Computed values

BaSrPb2O6 (Imm2), +4.5% shear strain between [100] and [010] | DFT (PBEsol) (remark: doubtful) | hole mass (harmonic mean over directions) 1.632 m_e
trigonal H$_2$Sb$_2$TiO$_6$ (P$\bar{3}$m1, #164), using the H$_2$Sb$_2$ZrO$_6$ cell parameters | LDA+U | hole mass (harmonic mean over directions) 2.441 m_e
tetragonal V$_2$AsPO$_8$ (I$\bar{4}$, #82) | LDA+U (remark: doubtful) | hole mass (harmonic mean over directions) 6.055 m_e
rhombohedral MgZnSn$_2$O$_6$ (R3, #146), under 8 GPa pressure | PBE+U (remark: doubtful) | hole mass (harmonic mean over directions) 2.280 m_e
tetragonal Pb$_2$InSbO$_6$ (P4/mmm, #123) | DFT (PBEsol) (remark: doubtful) | hole mass (harmonic mean over directions) 0.704 m_e
SnSiO4 (C2221) | DFT (PBEsol) (remark: doubtful) | hole mass (harmonic mean over directions) 3.805 m_e
orthorhombic SnWO$_5$ (Pmn2$_1$, #31) | DFT (PBEsol) (remark: doubtful) | hole mass (harmonic mean over directions) 2.340 m_e
MgPbO2 (P4mm) | DFT-LDA | hole mass (harmonic mean over directions) 1.015 m_e
orthorhombic LiMgAs (Pnma, #62) | DFT (PBEsol) | hole mass (harmonic mean over directions) 0.301 m_e | shear modulus (Hill average) 35.75 GPa | Young's modulus (Hill average) 85.52 GPa
2H-SiC (P63mc) | DFT (PBE) | hole mass (harmonic mean over directions) 0.723 m_e; vs experiment: SiC (α, hexagonal, P63mc): hole mass = 1 m_e
trigonal Al$_6$PAs$_3$Sb$_2$ (P3m1, #156), under 6 GPa pressure | DFT (PBE) | hole mass (harmonic mean over directions) 0.284 m_e
LuTaO4 (Pc) | DFT (PBEsol) | hole mass (harmonic mean over directions) 2.453 m_e | shear modulus (Hill average) 69.89 GPa | Young's modulus (Hill average) 183.2 GPa | Poisson's ratio (Hill average) 0.310 | longitudinal speed of sound in a polycrystal 5.132 km/s